Cleavage along a (111) plane decorated with O interstitials in Cu (Fm-3m) (O coverage 4.52 atoms nm⁻² or 1 per 4 primitive 1×1 cells, no net cell charge, cleavage through a 2.06 Å interlayer gap) was studied in r2SCAN meta-GGA, where its rigid decohesion energy at an opening of 0.25 Å equals 0.191 J/m², its rigid decohesion energy at an opening of 0.45 Å equals 0.483 J/m², its rigid decohesion energy at an opening of 0.49 Å equals 0.546 J/m², its rigid decohesion energy at an opening of 0.65 Å equals 0.791 J/m², its rigid decohesion energy at an opening of 0.9 Å equals 1.131 J/m² and its rigid decohesion energy at an opening of 1.4 Å equals 1.604 J/m². Within DFT (PBEsol), (0001) cleavage through a layer of substitutional Mg on Co sites in Co (P6$_{3}$/mmc) (Mg coverage 4.78 atoms nm⁻² or 1 per 4 primitive 1×1 cells, no net cell charge, cleavage through a 1.98 Å interlayer gap) is found to have a rigid decohesion energy at an opening of 2.2 Å of 4.277 J/m² and a decohesion energy for complete rigid separation of 4.637 J/m².